Calculated properties

[r2SCAN+rVV10 with HSE06 band edges] orthorhombic indium(III) selenide [Imm2, orthorhombic], point defect In_Se, 2a site at (0, 0, 0.28) (remark: further charges may be stable): transition level above valence band (+1/-1) = 1.08 eV, transition level below conduction band (+1/-1) = 0.05 eV
[hybrid DFT (HSE06)] tetragonal ZnBaAsF [P4/nmm, tetragonal], point defect La_Ba: transition level above valence band (+1/0) = 0.99 eV, transition level below conduction band (+1/0) = 0.01 eV
[hybrid DFT (HSE06)] CuGaTeSe [Cc], Fe on Cu's site: transition level above valence band (+1/0) = 0.81 eV, transition level below conduction band (+1/0) = 0.55 eV
[hybrid DFT (HSE06)] tetragonal ordered SrSe0.75S0.25 [P4/mmm, tetragonal], point defect N_Se, at (x, y, z) = (0, 0, 0.25), Wyckoff 2g: transition level above valence band (+1/0) = 0.57 eV, transition level below conduction band (+1/0) = 2.53 eV, transition level above valence band (0/-1) = 1.56 eV, transition level below conduction band (0/-1) = 1.55 eV
[hybrid DFT (HSE06)] rutile SnO2 [P42/mnm], In on Sn's site next to Sb on Sn's site: transition level above valence band (+1/0) = 0.26 eV, transition level below conduction band (+1/0) = 2.58 eV
[r2SCAN+rVV10 with HSE06 band edges] orthorhombic rubidium triiodide [Pnma, orthorhombic], point defect H_i: transition level above valence band (+1/0) = 1.08 eV, transition level below conduction band (+1/0) = 1.50 eV, transition level above valence band (0/-1) = 1.20 eV, transition level below conduction band (0/-1) = 1.39 eV
[PBE0] m-hafnium oxide, V_O–Sr_Hf (remark: at or just beyond a band edge in HSE06): transition level above valence band (-2/-3) = 6.10 eV, transition level below conduction band (-2/-3) = 0.35 eV
[hybrid DFT (HSE06)] monoclinic ScSbSe3 [P21/m, monoclinic], point defect Se_i (remark: further charges may be stable): transition level above valence band (0/-2) = 0.78 eV, transition level below conduction band (0/-2) = 0.35 eV
[hybrid DFT (HSE06)] cubic ordered Ga0.75Al0.25N [P-43m, cubic], point defect N_Al: transition level above valence band (+2/+1) = 1.06 eV, transition level below conduction band (+2/+1) = 2.57 eV, transition level above valence band (+1/0) = 2.24 eV, transition level below conduction band (+1/0) = 1.39 eV, transition level above valence band (0/-1) = 2.54 eV, transition level below conduction band (0/-1) = 1.09 eV
[PBE0] c-boron nitride, Mg_B–C_B: transition level above valence band (+1/0) = 0.46 eV, transition level above valence band (0/-2) = 5.90 eV
[DD-RSH-CAM] triclinic Nb3Sc11O24 [P1, triclinic], point defect Nb_i (remark: further charges may be stable): transition level above valence band (+5/+4) = 3.47 eV, transition level below conduction band (+5/+4) = 2.34 eV, transition level above valence band (+4/+3) = 3.83 eV, transition level below conduction band (+4/+3) = 1.98 eV, transition level above valence band (+3/+2) = 4.30 eV, transition level below conduction band (+3/+2) = 1.52 eV
[hybrid DFT (HSE06)] orthorhombic bismuth thiophosphate [Ibca, orthorhombic], point defect O_S, 16f (0.24, 0.17, 0.09): transition level above valence band (+2/0) = 0.97 eV, transition level below conduction band (+2/0) = 1.32 eV